DFT (PBEsol) gives Mo (bcc) sigma-5 (310)[001] symmetric tilt boundary containing Al (0.78 nm² per solute atom) (remark: the same calculation in r2SCAN missed its lab check) a solute segregation energy to the lowest-energy site from a substitutional site in bulk Mo (negative if bound) of -0.10 eV.

r2SCAN meta-GGA predicts that Re at the coincidence-site interface joining Mo(001) to TiN(001) (substitutional at the most loosely packed Mo site, 0.79 nm² per solute, 8:9 supercell matching, rotation 45°, in-plane strain in TiN of -0.7% and -0.7%) (remark: not checked against measurements; an idealized interface, with no sites tried inside the TiN) has an energy of the segregated solute minus that of the solute on a substitutional site in bulk Mo of 0.51 eV.